r2SCAN ΔSCF on r2SCAN+rVV10 geometries predicts that a surface Hf atom (bonded to 3 O and 4 F, and to F of the adsorbate; 2.2 Å below the adsorbate-free surface's top heavy atom) beside intact adsorbed CHF3 on fluorinated m-HfO2(-111) at a coverage of 18.3 F atoms nm⁻² (adsorption density 0.76 nm⁻²) (remark: its lab check passed, but had no case like this; the surface is metastable, as it has a lower form; less sure for a transition metal in a compound) has a core-level Hf 4f7/2 binding-energy shift (relative to the substrate's own line) of 1.11 eV, an initial-state part of the Hf 4f7/2 shift (relative to the substrate's own line) of 0.82 eV and a final-state (screening) part of the Hf 4f7/2 shift (relative to the substrate's own line) of 0.29 eV.